Calculated properties

crystal & functional & energy difference ΔE with respect to the starting configuration [eV] \\
\hline
Si: the Si(001) surface with 1 Br, 1 P and 1 Si added, structure 0080bb & PBEsol & -0.19 \\